DFT results

We ran hybrid DFT (HSE06) on GeTeSe (space group P2₁/m) and found that its calculated band gap is 0.00 eV.
We ran hybrid DFT (HSE06) on La₂Ni₂Ge₂C (space group C2/m) and found that its calculated band gap is 0.00 eV.
When Cs2CaPaSe4 (space group P2/m) is calculated with r²SCAN+rVV10, the calculated band gap is 0.74 eV.
We ran hybrid DFT (HSE06) on V2O(BO3) (space group P21/c) and found that its calculated band gap is 0.00 eV.
When CaSnF6 (space group Fm-3m) is calculated with hybrid DFT (HSE06), the calculated band gap is 8.10 eV.
When K3Tl3OsO8 (space group C2/m) is calculated with DFT (r2SCAN), the calculated band gap is 0.68 eV.
When Bi3CmRu4O14 (space group R-3m) is calculated with hybrid DFT (HSE06), the calculated band gap is 0.62 eV.
We ran DFT (r2SCAN) on sodium lithium ruthenium chloride (NaLiRuCl₆) (space group P-31c) and found that its calculated band gap is 0.43 eV.
When platinum vanadium selenide (Pt₃V₂Se₈) (space group Pbam) is calculated with hybrid DFT (HSE06), the calculated band gap is 0.80 eV.
When Ra3MnNb2O9 (space group P-3m1) is calculated with hybrid DFT (HSE06), the calculated band gap is 3.35 eV.
When Ga(SeH)Se (space group Pna2₁) is calculated with hybrid DFT (HSE06), the calculated band gap is 2.79 eV.
When SrVO2(SeO3)F (space group Pbca) is calculated with hybrid DFT (HSE06), the calculated band gap is 4.49 eV.
We ran hybrid DFT (HSE06) on EuYSi₂O₇ (space group C2) and found that its calculated band gap is 3.45 eV.
We ran hybrid DFT (HSE06) on Cs4UO5 (space group I4/m) and found that its calculated band gap is 3.81 eV.
We ran r²SCAN+rVV10 on silver indium tin selenide (AgInSnSe₃) (space group Cmcm) and found that its calculated band gap is 0.77 eV.
When AuSbO4 (space group Cmmm) is calculated with hybrid DFT (HSE06), the calculated band gap is 2.62 eV.
When YMgCrS4 (space group Imma) is calculated with hybrid DFT (HSE06), the calculated band gap is 2.37 eV.
We ran hybrid DFT (HSE06) on intermetallic AgAlSn (space group P-1) and found that its calculated band gap is 0.00 eV.
We ran r²SCAN+rVV10 on Ba6Sb2PN (space group P21/c) and found that its calculated band gap is 0.89 eV.
We ran hybrid DFT (HSE06) on copper(I) sulfide (Cu₂S) (space group Imm2) and found that its calculated band gap is 0.39 eV. When Cu2S (P21/c) is measured, the band gap is 1.2 eV (indirect).
We ran hybrid DFT (HSE06) on CeGdZn₂As₂O₂ (space group P4mm) and found that its calculated band gap is 1.50 eV.
When cobalt telluride (Co₉Te₁₆) (space group P2/m) is calculated with hybrid DFT (HSE06), the calculated band gap is 0.00 eV.
We ran hybrid DFT (HSE06) on yttrium copper sulfide (Y₇CuS₅) (space group Cmcm) and found that its calculated band gap is 0.00 eV.
When magnesium indium vanadium oxide (MgInVO₄) (space group P4₁22) is calculated with hybrid DFT (HSE06), the calculated band gap is 2.41 eV.